First-principles data

Task: estimate the optB88-vdW result for AlNiPtCo2Si (space group I2_12_12_1) (under biaxial strain of -1% in the (100) plane).
Answer: mean density of states in a window of roughly ±0.4 eV centred on EF 0.910 states/eV per atom

Task: estimate the HSE06 result for tetragonal manganese mononitride (+2.4% biaxial (001) strain at constant perpendicular cell length).
Answer: mean density of states in a window of roughly ±0.4 eV centred on EF 0.214 states/eV per atom, maximum zone-centre phonon frequency ω_max of the modelled cell 556.6 1/cm, maximum local spin moment 3.785 μ_B, strain energy 16.93 meV/atom and average in-plane stress (tensile positive) 10.96 GPa
Measurements on unstrained MnN (θ, tetragonally distorted rocksalt, I4/mmm) find an ordered moment of 3.3 μB (for Mn, 298 K, neutron powder diffraction).

Q: What does vdW-DF-cx give for ordered TiW0.5Mo0.5SSe3 (space group Pmm2) (+2% biaxial (010) strain at constant perpendicular cell length)?
A: The mean density of states in a window of roughly ±0.4 eV centred on EF is 0.595 states/eV per atom.

Task: estimate the r2SCAN result for Al3In3AsN4Sb (space group Cm) (remark: doubtful).
Answer: mean density of states in a window of roughly ±0.4 eV centred on EF 0.205 states/eV per atom

Q: What does HSE06 give for Y6Ge3Se2S (space group C2/m)?
A: The mean density of states in a window of roughly ±0.4 eV centred on EF is 0.163 states/eV per atom.

Q: What does HSE06 give for Pd3NiRu4Si4 (space group I-42m)?
A: The mean density of states in a window of roughly ±0.4 eV centred on EF is 0.369 states/eV per atom, the electron spin polarization in an energy window around EF is -23.37 % and the maximum local spin moment is 1.079 μ_B.

Task: estimate the rVV10 result for ordered WVS0.5Se3.5 (space group P3m1).
Answer: mean density of states in a window of roughly ±0.4 eV centred on EF 0.281 states/eV per atom, electron spin polarization in an energy window around EF -29.90 %, isotropic shear modulus μ (Hill approximation) 28.13 GPa, modulus of elasticity (Hill average) 70.65 GPa, single-crystal elastic constant C11 157.5 GPa and single-crystal elastic constant C12 40.88 GPa

Q: What does HSE03+SOC give for WTa2N3 (space group P-62c)?
A: The mean density of states in a window of roughly ±0.4 eV centred on EF is 0.302 states/eV per atom.

Q: What does HSE06 give for RuNb2Ti2 (space group R-3m)?
A: The mean density of states in a window of roughly ±0.4 eV centred on EF is 0.761 states/eV per atom, the isotropic shear modulus μ (Hill approximation) is 58.96 GPa, the modulus of elasticity (Hill average) is 159.3 GPa, the single-crystal elastic constant C11 is 247.6 GPa, the single-crystal elastic constant C12 is 126.3 GPa and the single-crystal elastic constant C13 is 144.6 GPa.

Task: estimate the r2SCAN result for HfHgLaAs3 (space group P2_1/m).
Answer: mean density of states in a window of roughly ±0.4 eV centred on EF 0.223 states/eV per atom and maximum zone-centre phonon frequency ω_max of the modelled cell 220.9 1/cm

Task: estimate the HSE06 result for SrIn2 (space group Imma).
Answer: mean density of states in a window of roughly ±0.4 eV centred on EF 0.307 states/eV per atom

Task: estimate the LDA result for AlB2P3 (space group P3m1) (at a pressure of 7.5 GPa).
Answer: mean density of states in a window of roughly ±0.4 eV centred on EF 0.162 states/eV per atom